Computed values

| formula | space group | case | experiment | theory | remark | result |
|---|---|---|---|---|---|---|
| half-Heusler GeNiTi | - | - | - | DFT (PBEsol) | - | static dielectric constant 27.8 |
| Al$_{3}$As$_{2}$P | I$\bar{4}$m2, #119 | - | - | DFT (PBE) | doubtful | electron effective mass m* 0.33 m₀ |
| TaWMo2 | Fm-3m | - | - | DFT (PBE) | - | density of states N(E) averaged over approximately E$_{F}$ ± 0.2 eV 0.464 states/eV per atom; ⟨v$_{F}$⟩ 7.175 10⁵ m/s |
| AlBN$_{2}$ | P$\bar{4}$m2, #115 | (110)-plane biaxial strain: -2% | - | PW91 | - | calculated lowest direct bandgap 2.929 eV |
| ordered Hf$_{0.5}$Zr$_{0.5}$C | P4/mmm, #123 | - | - | DFT (r2SCAN) | - | density of states N(E) averaged over approximately E$_{F}$ ± 0.4 eV 0.126 states/eV per atom |
| Mo$_{2}$TaTi | Fm$\bar{3}$m, #225 | - | - | EAM (force field) | - | volume per atom 16.5 Å^3/atom |
| HfTi2C3 | I4/mmm | - | - | DFT (PBEsol) | - | density of states N(E) averaged over approximately E$_{F}$ ± 0.2 eV 0.141 states/eV per atom; polycrystalline shear modulus in the Voigt-Reuss-Hill approximation 184.1 GPa; modulus of elasticity (Hill average) 445.6 GPa; elastic stiffness constant C$_{11}$ 498.4 GPa; elastic stiffness constant C$_{12}$ 154.7 GPa; elastic stiffness constant C$_{13}$ 112.9 GPa |
| L21 AlNbRu$_{2}$ | - | - | - | DFT (PBEsol) | - | VRH Poisson's ratio 0.285; isotropic aggregate V$_{P}$ 6.702 km s⁻¹; transverse sound velocity v$_{t}$ of the polycrystalline aggregate 3.678 km s⁻¹; Θ$_{D}$ (elastic) 502.2 K |
| cubic Laves phase Pt$_{2}$Y | - | same cell size and shape as YIr$_{2}$ | - | DFT (r2SCAN) | - | density of states N(E) averaged over approximately E$_{F}$ ± 0.2 eV 0.470 states/eV per atom; Drude plasma energy ħω_p averaged over directions 3.767 eV; orientation-averaged ρλ product 18.04 10⁻¹⁶ Ω m² |
| Co$_{2}$Si$_{2}$Y | I4/mmm, #139 | - | - | PET-OMAD-S (machine-learned potential) | - | volume per atom 14.2 Å^3/atom |
| rock-salt strontium monosulfide | - | +3.6% [111] uniaxial strain | - | DFT (LDA) | - | strain energy 6.954 meV atom⁻¹; uniaxial stress (tension positive) 2.648 GPa |
| ordered In$_{0.25}$Al$_{0.75}$P | P$\bar{4}$m2, #115 | - | - | DFT (PBEsol) | - | heat of formation -0.47 eV per atom |
| zinc-blende AlAs | F-43m | +0.75% biaxial strain in the (110) plane | - | CHGNet 0.3.0 (machine-learned potential) | - | minimum optical phonon frequency ω$_{min}$ at the Γ point (imaginary modes negative) 189.9 cm-1 |
| perovskite-type BRh$_{3}$Y | Pm$\bar{3}$m, #221 | - | - | PET-OMAD-S (machine-learned potential) | without LO-TO splitting | top zone-centre optical mode 529 cm-1 |
| CuAu-ordered GaP$_{0.5}$As$_{0.5}$ | - | - | GaP0.5As0.5 (alloy, F-43m): band gap = 2.05 eV | hybrid DFT (HSE06) | - | calculated band gap 1.89 eV |
| sodium iodide | Fm$\bar{3}$m, #225 | - | shear modulus = 8.5 GPa (cubic, 293 K, polycrystal average from single-crystal data), Young's modulus = 22 GPa, C11 = 30.2 GPa (rocksalt), C12 = 8.8 GPa (NaCl structure, single crystal, 298 K, adiabatic, ultrasonic), C44 = 7.42 GPa (NaCl type, single crystal, 298 K) | DFT (PBEsol) | - | polycrystalline shear modulus in the Voigt-Reuss-Hill approximation 9.14 GPa; modulus of elasticity (Hill average) 23.27 GPa; elastic stiffness constant C$_{11}$ 36.07 GPa; elastic stiffness constant C$_{12}$ 7.60 GPa; elastic stiffness constant C$_{44}$ 6.74 GPa |